{"compound": "amorphous gallium-zinc oxide (1:5 Ga:Zn)", "system": "O atom (neighbours Zn at 1.91 Å (which has 4 O), Zn at 1.99 Å (4 O), Zn at 2.02 Å (4 O), Zn at 2.49 Å (5 O)), defect-free, quenched sample 7, 1 eV broadening, energy scale calibrated to ZnO's measured peak", "method": "LAK with a full core hole on r2SCAN geometries", "remark": "such values missed their lab check; a learned potential made the glass", "oxygen K-edge photoabsorption onset (defined by σ reaching 0.25 Mb) [eV]": 531.35, "absorption-weighted mean photon energy ⟨E⟩ at the O K edge from 528 to 548 eV [eV]": 538.24, "O K-edge XANES peak energy (peak 1 of 2) [eV]": 533.5, "energy of the 2nd of 2 maxima in the oxygen K-edge X-ray absorption spectrum [eV]": 537.6}
{"compound": "amorphous Ga-Zn oxide (Ga:Zn = 1:1)", "system": "O atom (neighbours Ga at 1.90 Å (which has 4 O), Zn at 2.01 Å (4 O), Zn at 2.07 Å (4 O), Ga at 2.11 Å (5 O)), defect-free, quenched sample 2, 1 eV broadening, energy scale calibrated to ZnO's measured peak", "method": "r2SCAN with half a core hole", "remark": "such values missed their lab check; a learned potential made the glass", "oxygen K-edge photoabsorption onset (defined by σ reaching 0.25 Mb) [eV]": 532.60, "absorption-weighted mean photon energy ⟨E⟩ at the O K edge from 528 to 548 eV [eV]": 538.91, "O K-edge XANES peak energy (peak 1 of 2) [eV]": 534.8, "energy of the 2nd of 2 maxima in the oxygen K-edge X-ray absorption spectrum [eV]": 537.6}
{"compound": "a-InGaZnO4 at a low density of 5.53 g/cm³", "system": "O atom (neighbours Zn at 1.92 Å (which has 4 O), Zn at 1.96 Å (4 O), Zn at 2.01 Å (4 O), Ga at 2.08 Å (5 O)), defect-free, quenched sample 6, 1 eV broadening, energy scale calibrated to ZnO's measured peak", "method": "r2SCAN with half a core hole", "remark": "such values missed their lab check; a learned potential made the glass", "oxygen K-edge photoabsorption onset (defined by σ reaching 0.25 Mb) [eV]": 532.22, "absorption-weighted mean photon energy ⟨E⟩ at the O K edge from 528 to 548 eV [eV]": 539.21, "O K-edge XANES peak energy (peak 1 of 3) [eV]": 535.0, "energy of the 2nd of 3 maxima in the oxygen K-edge X-ray absorption spectrum [eV]": 538.9, "O K-edge photoabsorption peak location (no. 3 of 3) [eV]": 542.9}
{"compound": "amorphous InGaZnO_x (In/Ga/Zn molar ratio 2/1/1)", "system": "O atom (neighbours Ga at 1.86 Å (which has 4 O), Ga at 1.95 Å (5 O), Ga at 1.97 Å (4 O)), defect-free, quenched sample 7, 1 eV broadening, energy scale calibrated to ZnO's measured peak", "method": "LAK with a full core hole on r2SCAN geometries", "remark": "such values missed their lab check; a learned potential made the glass", "oxygen K-edge photoabsorption onset (defined by σ reaching 0.25 Mb) [eV]": 532.60, "absorption-weighted mean photon energy ⟨E⟩ at the O K edge from 528 to 548 eV [eV]": 538.66, "E_peak of the O K-edge absorption (single peak) [eV]": 534.6}